Calculated properties

[rVV10] MnTe2S6 [C2/m], sheet, 1 layer: largest spin moment on one atom = 2.733 μB
[r2SCAN] (010) Co2P2O7 surface [P21/c], 9.7 Å film (remark: not the ground state): largest spin moment on one atom = 2.648 μB
[N12-SX] InRuI6 [C2]: largest spin moment on one atom = 0.816 μB
[LDA] SiO2 [P1], niobium atom occupying a silicon lattice site (site 2 of 4), 25% Nb (remark: doubtful: differences from other cells or methods may come from unequal k-meshes, smearings or other settings): largest spin moment on one atom = 0.746 μB